Computed values

When RuIr8 in I4/mmm is calculated with DFT-r2SCAN, the K_0 is 376 GPa.

When the NiGe2(110) surface in Cmce (treated as non-magnetic) is calculated with DFT-r2SCAN, the vacuum work function is 4.7 eV.

When V3Mo2B12 in P6/mmm is calculated with DFT-r2SCAN, the mean atomic volume is 8 Å^3/atom.

When MgRh2Ge2 in P-3m1 is calculated with RPBE, the RPBE ΔE_ads(*H) is 0.04 eV.

When Hf10C6As5 in P-6m2 is calculated with DFT-r2SCAN, the theoretical VBM–CBM gap is 0.0 eV.

When Ti2Sb3S4 in P-1 is calculated with r²SCAN+D4, the theoretical density is 4.37 g/cm3, the energy relative to competing phases is 28 meV atom⁻¹ and the N(E_F) is 0.34 per eV per atom.

We ran r²SCAN+rVV10 on Lu2HfSnS6 in C2/m and found that its K_0 is 47 GPa.

We ran DFT-r2SCAN on the BaZnO2(021) surface in Cmcm and found that its r2SCAN E_ads(H2, molecular) is -0.14 eV.